Computed values

| Crystal | Functional | Remark | Hole barrier from the first layer into the second [eV] |
|---|---|---|---|
| β-AlIn0.5Ga0.5O3/β-Ga2O3 on β-AlIn0.5Ga0.5O3(−201) | a dielectric-dependent hybrid with spin–orbit coupling | this method failed a lab check: barrier for holes | 0.136 |